According to r²SCAN, a (110)-oriented MgHN surface (space group Ama2, orthorhombic) (film 8.8 angstroms in thickness) has a VBM depth below vacuum of 4.74 eV.
At the GGA-PBEsol level, a (10-10)-oriented TaIrCo surface (space group P6_3/mmc, hexagonal) (film 14.6 angstroms in thickness) shows an electronic density of states near the Fermi level (within about 0.2 eV) of 0.751 states/eV per atom.
At the DFT-LDA level, a (110)-oriented Sc3BiTe2 surface (space group I4/mmm, tetragonal) (film 11.7 angstroms in thickness) shows a work function φ of 3.76 eV.
At the r2SCAN+D3(BJ) level, TiMoSn (space group I4/mmm) (remark: doubtful: it includes the strain energy of another functional's geometry) shows an E_form of -0.18 eV/atom.